Computed values

compound; space group; system; theory; remark; electron affinity χ [eV]
Al2SSe2; Imm2, no. 44; (110) surface, 10.8 Å film; SCAN; -; 3.90
Bi2Se2Te; -; S replacing Se (SSe) (6-fold site) in a sheet, 1 in 14; LDA; doubtful; 4.89